{"compound": "RbUTaO6", "space_group": "Imma", "method": "r²SCAN shifted to the HSE06 gap", "zero-frequency electronic refractive index": 1.98, "electronic contribution to the dielectric constant": 3.91, "n(589 nm)": 2.04, "optical anisotropy Δn in the long-wavelength limit": 0.025, "birefringence at a wavelength of 589 nm": 0.028, "Abbe number (ν_d)": 22}